r2SCAN meta-GGA gives zirconium-site molybdenum (site 1 of 2) in ordered Hf0.25Zr0.5Ti0.25Si (Pm, no. 6) (1 in 8) (remark: doubtful: it includes the strain energy of another functional's geometry) a substitution energy of 1.6 eV.